DFT results

N on O's site in amorphous InGaZnO4, at an O site originally bonded to Ga at 1.83 Å, In at 2.11 Å, In at 2.18 Å, In at 2.27 Å
functional: HSE06
remark: a learned potential made the glass; not checked against measurements, and a related check on crystals missed; the RPA puts such levels lower in energy; one site in one model
transition level ε(+/−) measured down from the CBM: 0.91 eV